DFT results

rev-vdW-DF2 predicts that Al(N(CH3)2)Br adsorbed on Al-terminated D023-ZrAl3(110) has a shortest bond from adsorbate Al to surface Zr of 2.74 Å, a shortest bond from adsorbate Al to surface Al of 2.80 Å, a shortest bond from adsorbate N to surface Al of 2.03 Å, a Al-Br bond length within the adsorbate of 2.33 Å, a Al-N bond length within the adsorbate of 1.96 Å and a C-N bond length within the adsorbate of 1.48 Å.